Calculated properties

| compound | functional | remark | result |
|---|---|---|---|
| interface between amorphous Si0.9Al0.1O1.95 and SiGe3 | r2SCAN | a learned potential made the glass; this method failed its lab check | density of the dielectric 2.259 g/cm³; ε_inf (insulator) 2.162 |
| Ta5Si3/Si(111) Schottky contact, with F segregation | r2SCAN | - | interfacial energy per unit area (γ_int) 0.54 J/m^2 |
| AgHf on amorphous ZrO2 | r2SCAN | a learned potential made the glass | electrode work function (WF) after interface cleavage 3.682 eV; work of adhesion Wad for rigid separation 2.639 J/m^2 |
| grossite CaAl4O7(11-1) with a hexagonal Mg(0001) overlayer | r2SCAN+rVV10 with HSE06 band edges | this method failed a lab check: a barrier's change between two metals on one substrate | n-SBH 1.26 eV; p-SBH 4.62 eV |
| trigonal HfSe2(0001)/tetragonal Sr3Ti2O7(001) junction | r2SCAN+rVV10 | - | W_sep 0.37 J/m^2; minimum interfacial distance 3.14 Å; interfacial dipole 1.01 eV |
| orthorhombic Bi2GeO5(110) with a hexagonal Hf5Ge3(10-10) overlayer | r2SCAN+rVV10 with HSE06 band edges | this method failed a lab check: a barrier's change between two metals on one substrate | p-SBH 2.90 eV |
| In0.1875Al0.8125As0.75Sb0.25/In0.375Ga0.625As0.875Sb0.125 on InP(001) | HSE06+SOC | - | conduction band offset ΔEc (positive if lower in In0.1875Al0.8125As0.75Sb0.25) -0.834 eV; valence band offset ΔEv (positive if lower in In0.375Ga0.625As0.875Sb0.125) -0.296 eV; calculated bandgap of In0.1875Al0.8125As0.75Sb0.25 1.631 eV; calculated bandgap of In0.375Ga0.625As0.875Sb0.125 0.502 eV |
| fcc Co(111)/fcc Pt(111) junction | r2SCAN+rVV10 | - | W_sep 4.59 J/m^2; minimum interfacial distance 2.42 Å; contact potential across the interface -0.52 eV |